Computed values

formula & symmetry & case & method & remark & substitution energy [eV] \\
\hline
trigonal lead hafnium tin oxide (Pb3Hf2SnO9) & P3m1 & P atom occupying an O lattice site (site 2 of 3), 1 in 18 & r²SCAN & doubtful & 5.9 \\
cubic Ti-Ni compound Ti2Ni & Fd-3m & Ga atom occupying a Ni lattice site, 1 in 8 & LDA & doubtful: it includes the strain energy of another functional's geometry & -0.1 \\
InAl5P6 & C222 & Si substituting for P (next to 3 Al and 1 In), 1 in 12 & r²SCAN & doubtful & 2.6 \\
Ni2SiO4 & Fd-3m & Pt substituting for Ni, 1 in 8 & BLYP & doubtful: it includes the strain energy of another functional's geometry & 3.3 \\
monoclinic gallium niobium oxide (GaNbO4) & C2/m & Se atom occupying an O lattice site (site 1 of 4), 1 in 24 & PBEsol & - & 5.0 \\
Dion–Jacobson layered perovskite CsSr2Nb3O10 & - & Ta atom occupying a Nb lattice site (6-fold site), 1 in 6 & PBEsol & - & -0.7 \\
rhombohedral cobalt copper sulfide (Co3CuS8) & R-3 & Te atom occupying a S lattice site (next to 3 Co and 1 S), 1 in 16 & MACE-MPA-0 (machine-learned potential) & - & 0.6 \\
rhombohedral GeAs2Te4 & R-3m & In atom occupying a Ge lattice site, 1 in 4 & optB88-vdW & doubtful: it includes the strain energy of another functional's geometry & -0.3 \\